Calculated properties

| formula | space group | functional | calculated band gap E_g [eV] |
|---|---|---|---|
| tetragonal TiGeO₄ | I4̄m2 | HSE06 | 4.13 |